tetragonal Pd₅ZnP (#123), arsenic incorporated on the phosphorus sublattice (AsP), 1 out of 4; r²SCAN; substitution energy: 0.6 eV
trigonal CoPt₂Ni₃(11-20) surface (#156), film 6.6 angstroms in thickness; PBEsol; mean distance to the nearest neighbour: 2.424 Å; distance between the film's outermost nuclei: 5.314 Å; shortest distance between two atoms: 2.305 Å
WO3 (Pm-3m), Pt substituting for W, 25% Pt; r²SCAN (remark: doubtful); calculated widest gap near the Fermi level: 1.559 eV [lab value: WO3 (P21/c): band gap 2.7 eV (n-type)]
tetragonal HfIrRh₂ (#123), neutral oxygen interstitial (Oᵢ), 32 atoms/cell; LDA; density of states within about 0.4 eV of the Fermi level: 0.747 states/eV per atom
tetragonal IrPt₂Al₃ (#139), neutral iridium antisite on the platinum site (IrPt) (next to 8 Al and 4 Ir), 24 atoms/cell; rev-vdW-DF2; density of states within about 0.4 eV of the Fermi level: 0.219 states/eV per atom
tetragonal Sr₂Ti₂AsSbOF₂ (#107); r²SCAN; density of states within about 0.4 eV of the Fermi level: 0.353 states/eV per atom
cubic MnRuNiAl(110) surface (#216), film 8.2 angstroms in thickness; r²SCAN; work function: 4.6 eV
rhombohedral KFeS₃ (#166); PET-OMat-S (machine-learned potential); elastic constant C44: 4.52 GPa; highest zone-centre vibration of the computed cell: 384.5 cm⁻¹; Poisson's ratio (Hill average): 0.387; longitudinal speed of sound in a polycrystal: 3.737 km/s; transverse speed of sound in a polycrystal: 1.607 km/s; elastic Debye temperature: 191.3 K
tetragonal Mg₃TiRh₄ (#123), copper incorporated on the rhodium sublattice (CuRh), 1 out of 16; PBEsol; substitution energy: 0.7 eV
tetragonal Ti₅Ga₁₁ (#99), cadmium incorporated on the gallium sublattice (CdGa) (site 7 of 7), 4.55% Cd-doped; r²SCAN; lattice constant a: 3.883 Å; lattice constant c: 16.54 Å; mean distance from the doped site to its 12 nearest neighbours: 2.876 Å; change in volume per atom: 1.239 %
tetragonal BaCa₂Mg (#123); mBEEF; density of states within about 0.2 eV of the Fermi level: 1.193 states/eV per atom; mean Fermi velocity: 2.850 10⁵ m/s
1T-NbS₂ (#164), lithium incorporated on the niobium sublattice (LiNb), 1 out of 9; r²SCAN+SOC (remark: doubtful: it includes the strain energy of another functional's geometry); substitution energy: 1.2 eV
monoclinic TiPt₄Pd₃Si₈ (#6), cobalt incorporated on the platinum sublattice (CoPt) (site 3 of 4), 1 out of 8; PBEsol; density of states within about 0.4 eV of the Fermi level: 0.395 states/eV per atom
orthorhombic Ti₃Fe (#63); HSE06; density of states within about 0.4 eV of the Fermi level: 0.882 states/eV per atom
cubic BeSeO (#198); r²SCAN (remark: doubtful: the cell and its end members may not have kept one structure); energy of mixing from BeO2 and BeSe2 in the Pa-3 structure: 208.8 meV/atom
tetragonal ordered Sr₀.₅Ca₀.₅IrSi (#99), neutral vacancy on the iridium sublattice (VIr), 24 atoms/cell; OFR2; density of states within about 0.4 eV of the Fermi level: 0.504 states/eV per atom